Calculated properties

crystal	space group	system	theory	work function [eV]
Hf2Co3Al(10-10) surface	P6_3/mmc, No. 194	13.0 Å film	PBEsol	4.0
RhNi4Al5(110) surface	P4/mmm, No. 123	8.2 Å film	SG4	4.7
Ta8Zn	-	(110) slab, about 14 Å thick, with Nb for the outermost Ta	r2SCAN	4.7
TiRuO4	P21/c	(001) surface, 4.9 Å film	LDA	6.1
TiAuZn2(110) surface	F-43m, No. 216	8.8 Å film	LDA	4.8
Co3AuSn2	-	(10-10) film, about 11 Å thick (on the ordered crystal's own axes), with Bi for the outermost Sn	PBEsol	4.2
BaPdInGa(11-20) surface	R3m, No. 160	8.9 Å film	rMS-RPBEl	3.0
Sc4PtNi3(11-20) surface	R-3m, No. 166	8.9 Å film	r²SCAN+rVV10	3.6
TiNbAlN(11-20) surface	P-6m2, No. 187	7.5 Å film	r2SCAN	3.4
La4RhPd(101) surface	P4/mcc, No. 124	9.5 Å film	r2SCAN	2.7
PtCu(001) surface	I4_1/amd, No. 141	20.9 Å film	HSE06	5.4
Sc4ZrRh(110) surface	C2/m, No. 12	9.4 Å film	BEEF-vdW	3.2